First-principles data

At the DFT-PBEsol level, BaRhIrSn2 [I-4m2] shows a volume per atom of 23 Å3/atom.

At the DFT-PBEsol level, TbInS2 [C2/m] shows a volume per atom of 24 Å3/atom.

At the DFT-PBEsol level, Ag3O2 [R-3m] shows a volume per atom of 16 Å3/atom.

According to DFT-r2SCAN, Ti2NbMoC4 [R-3m] has a volume per atom of 10 Å3/atom.

According to PET-OMat-S (machine-learned potential), RhPd [P-3m1] has a volume per atom of 15 Å3/atom.

According to DFT-r2SCAN, ZrF [P42/mmc] has a volume per atom of 16 Å3/atom.

According to DFT-PBEsol, Ca2Cu3O5 [Cmmm] has a volume per atom of 12 Å3/atom.

At the PET-OMat-S (machine-learned potential) level, Rh2Au3Zn4 [P-3m1] shows a volume per atom of 15 Å3/atom.